Formula  Symmetry  Functional  Pugh's ratio B/G  Longitudinal wave speed c_L [km s⁻¹]  Transverse sound velocity [km s⁻¹]  Average acoustic velocity [km s⁻¹]  Debye temperature [K]  Theoretical minimum κ_L [W m⁻¹ K⁻¹]
Ag₂CaGeF₈  P2/m  r2SCAN  2.52  3.29  1.67  1.88  228  0.61